DFT results

PySCF (PBE-D3) run on AsH3 bound to a mixed Si–Ge dimer on the silicon (100) surface at an applied strain of −2% finished: binding energy of the intact molecule = 0.785 eV, barrier to moving the hydrogen = 0.371 eV, binding energy of the split molecule = 2.27 eV, energy released on splitting = 1.49 eV